{"formula": "SnGe2O6", "sg": "C222", "xc": "PBE+D3", "remark": "doubtful", "harmonic average of the effective mass of holes over crystal directions [mₑ]": 3.618}
{"formula": "beta-Sn3N4", "sg": "P63/m", "xc": "mBJ", "remark": "doubtful", "harmonic average of the effective mass of holes over crystal directions [mₑ]": 2.720}
{"formula": "cubic BaTiO3", "sg": "Pm-3m", "xc": "PBE", "remark": "doubtful", "harmonic average of the effective mass of holes over crystal directions [mₑ]": 1.149}
{"formula": "Ba2InNbO6", "sg": "P4/mmm", "case": "+0.5% biaxial strain in the (001) plane", "xc": "vdW-DF2", "harmonic average of the effective mass of holes over crystal directions [mₑ]": 0.677}
{"formula": "zinc-blende GaAs", "sg": "F-43m", "xc": "PBEsol", "harmonic average of the effective mass of holes over crystal directions [mₑ]": 0.067, "measured": "hole mass = 0.5 m_e (zinc blende)"}
{"formula": "CSi3O8", "sg": "P3m1", "xc": "AM05", "remark": "doubtful", "harmonic average of the effective mass of holes over crystal directions [mₑ]": 1.299}
{"formula": "CdInGaO4", "sg": "Imma", "case": "-2.25% equibiaxial strain in (100), other strain components zero", "xc": "LDA", "harmonic average of the effective mass of holes over crystal directions [mₑ]": 1.293}
{"formula": "GaAlSb2", "sg": "Pmc21", "xc": "LDA", "harmonic average of the effective mass of holes over crystal directions [mₑ]": 0.106}
{"formula": "ordered Sn0.5Si0.25Ge0.25O2", "sg": "Immm", "case": "+3% equibiaxial strain in (001), other strain components zero", "xc": "r²SCAN", "harmonic average of the effective mass of holes over crystal directions [mₑ]": 1.472}
{"formula": "sinoite (Si2N2O)", "case": "+0.5% biaxial strain parallel to (001)", "xc": "revPBE+D3(BJ)", "remark": "doubtful", "harmonic average of the effective mass of holes over crystal directions [mₑ]": 3.009}
{"formula": "WMoO6", "sg": "P21", "case": "-1% biaxial strain in the (001) plane", "xc": "PBEsol", "remark": "doubtful", "harmonic average of the effective mass of holes over crystal directions [mₑ]": 1.710}
{"formula": "ordered LiTa0.5Nb0.5O3", "sg": "R3", "xc": "LAK", "harmonic average of the effective mass of holes over crystal directions [mₑ]": 2.362}